First-principles data

We ran DFT-r2SCAN on Rh on Hf's site in monoclinic HfO2 (P21/c) (net spin 1 μB at charge -2 and 0 μB at charge -3, in a metastable form at charge -2) (remark: such barriers missed their lab check, and real ones can be far lower) and found that its electron capture barrier E_b (classical, CCD, initial charge state q = -2) is 0.05 eV and its non-radiative electron-capture barrier by Marcus theory, starting from charge state -2 is 0.04 eV.